{"compound": "ClF3 adsorbed on W(110)-(2×1)-O with 0.5 ML O in threefold hollows", "system": "coverage 0.88 per nm², reacted: split into Cl (on W) and 3 × F (on W), 3 Cl-F bonds opened", "method": "r2SCAN+rVV10", "ΔEc,nl on adsorption (nonlocal dispersion term) [eV]": -0.49}
{"compound": "bulk AlSb (F-43m) in which 3.12% of the antimony sites are occupied by oxygen (impurity density 5.4×10²⁰ cm⁻³)", "system": "neutral-dopant supercell, cell held at the pristine r2SCAN+rVV10 lattice, point symmetry 3m at the site, spin-orbit coupling omitted", "method": "HSE06 on r2SCAN geometries", "remark": "not checked against measurements", "Ec(L) − E_CBM in the undoped host [eV]": 0.191, "doping shift ΔEL − ΔEc of the CB valley at L relative to the band edge [eV]": 0.060, "CBM-referenced Gamma-valley energy of the dopant-free host [eV]": 0.527}
{"compound": "Si-Si bond of SiF-Si at a corner of an H-terminated ten-atom silicon cluster (a (111) surface model), oxidized by H2O2 in the presence of HCl in water", "system": "3 extra explicit H2O, preassociated etchant at 1 mol/L, multistep oxidation", "method": "ωB97M-V/SMD//B3LYP-D4", "remark": "this method missed its lab check", "gas-phase electronic energy component of the Gibbs free energy of activation at 25 °C [kJ/mol]": 54.4, "contribution of implicit solvation to the free energy of activation at 25 °C [kJ/mol]": -7.4, "zero-point correction to the Gibbs free energy barrier at 25 °C [kJ/mol]": -3.3, "ΔH‡_thermal (25 °C, excl. ZPE) [kJ/mol]": 0.2, "activation entropy term −TΔS‡ at 25 °C [kJ/mol]": 56.1}
{"compound": "five-coordinate site of FeF3(01-12)", "system": "reaction Fe* + 3 F* + 3 Hhfac(g) → Fe vacancy + Fe(hfac)3(g) + 3 HF(g) at a top Fe atom (originally bonded to 5 F), 1.33 nm² supercell", "method": "rev-vdW-DF2//r2SCAN+rVV10", "remark": "r2SCAN+rVV10 missed its lab check on which materials etch; another spin state is close in energy", "ΔE_rxn per atom removed (overall reaction) [eV]": 2.65}
{"compound": "N diffusion along the coincidence interface of Cu(111) with N-terminated wurtzite AlN(000-1)", "system": "13:9 surface unit cells, twist angle 13.9°, in-plane strain in AlN of -2.2% and -2.2%", "method": "r²SCAN", "remark": "this method missed its lab check; an idealized interface; the cell's two interfaces act on each other across the thin layer", "segregation energy relative to the most stable site in bulk Cu (negative = favourable) [eV]": -0.55}
{"compound": "amorphous SiO2 with 4.1 OH groups/nm²", "system": "N atom (in a molecule with no bond to the surface; bonded to H and 2 C; accepting an H bond from O) of intact adsorbed HNEt2, adsorbate coverage of 0.69 per nm²", "method": "PBEsol ΔSCF on r2SCAN+rVV10 geometries", "remark": "its lab check passed, but had no case like this; one small patch, and a learned potential made the glass; the surface is metastable, as it has a lower form; at best metastable, as a reacted form is lower", "N 1s core-level binding energy (CLBE, from the surface's pre-adsorption vacuum level, aligned to one measured peak) [eV]": 405.15}
{"compound": "amorphous In-Zn oxide (In:Zn = 5:1)", "system": "In atom (with a share of the trapped electrons; neighbours O at 2.13, 2.22, 2.25 and 2.27 Å; nearest metal In at 3.02 Å; 1.81 Å from the defect) at an O vacancy (charge 0; the missing O was bonded to 3 In; nearest metals In at 1.8 Å, In at 1.9 Å, In at 2.2 Å, Zn at 3.4 Å and Zn at 3.5 Å)", "method": "HSE06 ΔSCF on r2SCAN geometries", "remark": "not checked against measurements; a learned potential made the glass; it may ionize in a larger cell; includes a lasting rearrangement of the glass", "In 3d chemical shift in binding energy, referenced to the average of all In sites in the defect-free film [eV]": -0.46}
{"compound": "the reaction Al(CH3)3* → Al(CH3)2* + CH3* on Al/Ir-terminated IrAl(110) precovered with 7.8 CH3 per nm²", "system": "1.02 nm² cell", "method": "RPBE//rev-vdW-DF2", "remark": "an adsorbed state may be short-lived; the surface itself rearranges; the layer rearranges into a higher form than its reference, and a lower one may exist; getting through the layer probably has a higher barrier; no saddle was found on the path; the reactant is unbound in this method, so this means little", "top of the proposed energy profile, referenced to the adsorbed reactant [eV]": 3.06}
{"compound": "bare In0.5Ga0.5As(110)", "system": "etch step ClF3(g) → ClF (near the surface, with no covalent bond to it) + F (on 1 As) + F (on 1 In) (ClF3 breaking its Cl-F bond), 1.46 nm² cell", "method": "r2SCAN+rVV10", "remark": "not checked against measurements; no saddle was found; the alloy is an ordered stand-in; the barrier from the intact adsorbed state is unknown", "forward barrier from the starting geometry of the path [eV]": 0.00}
{"compound": "In-Ga-Zn oxide (amorphous, 3:2:1 metal atomic ratio)", "system": "O atom (bonded to 3 In and 1 Zn; 2.79 Å from the defect) at an O vacancy with one H 2.4 Å away (charge -1; as H on metal; the missing O was bonded to 1 In, 1 Ga and 2 Zn; the metals nearest to the vacant site are In at 1.7 Å, In at 1.9 Å, Ga at 2.5 Å, In at 2.5 Å and In at 3.4 Å)", "method": "LAK on r2SCAN geometries", "remark": "such values missed their lab check; a learned potential made the glass; it may ionize in a larger cell; metals trap two of the electrons, and in HSE06 such forms are almost never as stable as charge +1", "nuclear quadrupole coupling constant C_Q of ¹⁷O [MHz]": -1.94}
{"compound": "a Si dangling bond (backed by three Si) near the interface of SiO2 on Si0.75Ge0.25(001) strained to Si", "system": "0.8 Å into the Si0.75Ge0.25 from interface 2, total charge 0, reaction: Si• + H2 → Si-H + H", "method": "LC-ωPBE", "remark": "one path at one site in one model; an end point may not be fully relaxed; the same calculation in HSE06 missed its lab check", "reaction energy for infinitely separated reactants and products [eV]": 1.03}
{"compound": "In-Ga-Zn oxide (amorphous, 1:3:6 metal atomic ratio)", "system": "O atom (bonded to 1 Ga and 3 Zn; 2.96 Å from the defect) at interstitial H (charge -1; as H on metal; nearest metals Zn at 1.6 Å, In at 2.2 Å, Zn at 2.6 Å, Ga at 2.7 Å and Ga at 3.1 Å)", "method": "r²SCAN", "remark": "not checked against measurements; a learned potential made the glass; usually not the lowest form at this charge; includes a lasting rearrangement of the glass; without the cell's charged background, about 0.2 eV higher per unit of positive charge; with the core hole its sign may differ", "initial-state oxygen 1s core-electron binding energy minus its mean value in the film without defects [eV]": -0.26, "initial-state O 1s core-level binding energy shift relative to the same atom in the defect-free structure [eV]": -0.04}
{"compound": "amorphous In-Zn oxide (In:Zn = 1:2)", "system": "In atom (bonded to 6 O at 2.06 to 2.36 Å), defect-free, quenched sample 5", "method": "r²SCAN", "remark": "such values missed their lab check, which had only other elements; a learned potential made the glass; the sign means little, as η is near 1", "quadrupole coupling constant C_Q of ¹¹⁵In [MHz]": 165, "asymmetry parameter η of the electric field gradient tensor": 0.95}
{"compound": "amorphous Ga-Zn oxide (Ga:Zn = 1:1)", "system": "Ga atom (bonded to 4 O; 3.80 Å from the defect) at an O vacancy holding one H (charge +1; as H on metal; the missing O was bonded to 1 Ga and 2 Zn; nearest metals Zn at 1.6 Å, Zn at 1.9 Å, Ga at 2.8 Å, Ga at 3.2 Å and Ga at 3.4 Å)", "method": "LAK on r2SCAN geometries", "remark": "such values missed their lab check; a learned potential made the glass; includes a lasting rearrangement of the glass", "⁷¹Ga quadrupole coupling constant (C_Q) [MHz]": -17.1}
{"compound": "dangling bond on an N atom bonded to two Ga and one Al, near Si3N4/polar-Al0.25Ga0.75N interfaces", "system": "0.8 Å into the Al0.25Ga0.75N from interface 2, the N face, (000-1), of Al0.25Ga0.75N against Si3N4, total charge 0, reaction: N-H + H′2 → N-H′ + HH′", "method": "r2SCAN+rVV10", "remark": "one path at one site in one model; not checked against measurements", "energy of the initial state with respect to a lone neutral passivated site and a free H2 molecule [eV]": 0.01, "energy of the final configuration relative to an isolated uncharged passivated centre and one H2 molecule in vacuum [eV]": 0.01}
{"compound": "sublimation 1/4 Zn4(C5H9O)4(Et)4(s) → ZnC7H14O(g) (C5H9O has SMILES [O-]CC1CCC1)", "system": "crystalline molecular solid, I41/a symmetry, primitive-cell Z = 2", "method": "r2SCAN+rVV10//rev-vdW-DF2", "remark": "the same calculation in rev-vdW-DF2 missed its lab check on differences between like compounds", "static sublimation energy without vibrational contributions [kJ/mol]": 180.7, "heat of sublimation at 298 K [kJ/mol]": 176.1}
{"compound": "HfB2", "space_group": "#191", "system": "Ti diffusion by exchange with a vacancy, substitutional on the Hf site, paired with V_Hf", "method": "optB86b-vdW on r2SCAN geometries", "remark": "not checked against measurements; activation energies built on it missed their lab check", "in-plane migration barrier, (001) plane [eV]": 6.19, "upper bound on the migration barrier for three-dimensional diffusion [eV]": 8.79, "highest saddle-point energy for solute jumps, relative to the most stable solute–vacancy pair [eV]": 5.60}
{"compound": "CaO:Ba (rock salt, 2 Ba_Ca in 16 f.u.)", "system": "single SQS, relaxed to zero stress", "method": "r2SCAN+rVV10", "remark": "not checked against measurements", "energy relative to 0.875 rock-salt CaO + 0.125 rock-salt BaO [meV per formula unit]": 121.6}
{"compound": "amorphous In-Zn mixed oxide with a molar In-to-Zn ratio of 2:1", "system": "O atom (bonded to 4 In and 1 Zn; to 3 In and 1 Zn without the defect; 2.93 Å from the defect) at interstitial H (charge -1; as H on metal; nearest metals In at 1.8 Å, In at 1.9 Å, In at 3.0 Å, In at 3.4 Å and Zn at 3.7 Å)", "method": "r²SCAN", "remark": "not checked against measurements; a learned potential made the glass; usually not the lowest form at this charge; includes a lasting rearrangement of the glass; without the cell's charged background, about 0.2 eV higher per unit of positive charge; with the core hole its sign may differ", "initial-state oxygen 1s core-electron binding energy minus its mean value in the film without defects [eV]": -0.02, "initial-state O 1s core-level binding energy shift relative to the same atom in the defect-free structure [eV]": 0.28}
{"compound": "hydroxylated β-Ga2O3(010), with 5.8 terminal OH and 5.8 bridging OH per nm²", "system": "C atom (in CH3Ga; bonded to 3 H and Ga) of the adsorbed product of the step O-H* + O-GaMe2* → (O)2GaMe* + CH4 (earlier: GaMe3 binds at O-H and loses Me as CH4), coverage 0.73 per nm²", "method": "r2SCAN ΔSCF on r2SCAN+rVV10 geometries", "remark": "not checked against measurements; the product may have lower forms", "chemical shift ΔEb of the C 1s core level relative to C with 3 H and one Ga as bonded neighbours in an isolated Ga(CH3)3 molecule [eV]": -1.07, "initial-state term of the C 1s core-level shift versus C with 3 H and Ga neighbours in GaMe3 vapour [eV]": -0.12, "ΔEFS(C 1s) vs. C(3 H, Ga) in GaMe3(g) [eV]": -0.95}
{"compound": "vacancy-compensated Eu-doped HfO2 in the antipolar Pbca structure, 18.8% Eu on cation sites, 4.69% V_O on O sites", "system": "fully relaxed Hf26Eu6O61 supercell, one special quasi-random structure", "method": "HSE06 on r2SCAN+rVV10 geometries", "remark": "not checked against measurements; the polar phase is strongly distorted; a more distorted form of the stress-free polar phase is lower; a more distorted form of the stress-free antipolar phase is lower; 4f levels left out", "HOMO energy relative to the polar Pca2_1 phase, anion-aligned [eV]": -0.03, "conduction band edge relative to that of the polar Pca21 phase, with levels aligned at the anions [eV]": -0.12}
{"compound": "CCHCHCHC on Ru/Si-terminated RuSi(110) (CsCl type) with 14.4 Si/nm² precoverage", "system": "supercell area of 0.97 nm²", "method": "RPBE//rev-vdW-DF2", "remark": "the same calculation in rev-vdW-DF2 missed its lab check on clean surfaces; the surface itself rearranges", "formation energy referenced to gas-phase CH4 and H2 [eV]": 6.98, "coverage-induced change in adsorption energy from the clean surface (positive if weaker) [eV]": -1.27}
{"compound": "InGaZnO4 in a low-density amorphous state at 4.75 g/cm³", "system": "O atom (neighbours In at 2.09 Å (which has 5 O), In at 2.12 Å (5 O), In at 2.15 Å (4 O); 2.46 Å from the defect) at an O vacancy (charge 0; the missing O was bonded to 3 In; nearest metals In at 1.7 Å, In at 1.9 Å, In at 2.0 Å, Zn at 3.1 Å and Zn at 3.4 Å)", "method": "r2SCAN with a full core hole", "remark": "such values missed their lab check; a learned potential made the glass", "defect-induced shift of the same atom's O K-edge onset [eV]": -0.20, "O K-edge absorption centroid shift relative to the same atom without the defect [eV]": -0.03}
{"compound": "reaction of Sc(OH)2Br with H2O to form Sc(OH)3 and HBr in the gas phase", "method": "ωB97X-D3(BJ)", "R_Sc–Br (reacting bond in reactant 1) [Å]": 2.48, "MBO(Sc–Br) for the reacting bond in the first reactant": 0.93, "q(Sc) (Hirshfeld, reactant 1) [e]": 0.78, "internuclear distance of the reacting H–O bond in the second reactant [Å]": 0.96, "Mayer bond index for the H-O bond that reacts in the second reactant": 1.00}